First-principles data

[r²SCAN] Zn4SeS3 [P-43m, cubic], Mn-for-Zn substitution, ordered phase of the alloy: nearest-neighbour Mn–S distance, charge state +1 = 2.35 Å, Mn dopant offset from the lattice site at q = +1 = 0.07 Å, nearest-neighbour Mn–S distance, charge state 0 = 2.41 Å, Mn dopant offset from the lattice site at q = 0 = 0.05 Å